Crystal & System & Theory & Remark & E_ads (negative for stable adsorption) [eV] \\
\hline
SiH4 adsorbed on chlorinated α-Al2O3(0001), with 5.1 terminal Cl and 5.1 bridging OH per nm² & coverage 0.73 per nm², intact & HSE06-D3//r2SCAN+rVV10 & not checked against measurements & -0.27 \\